[SevenNet-l3i5 (machine-learned potential)] MoWO4Cl4 (Pm, monoclinic) (remark: doubtful: it includes the strain energy of another functional's geometry): energy of mixing from WO2Cl2 and MoO2Cl2 in the Pmc21 structure = 4.096 meV/atom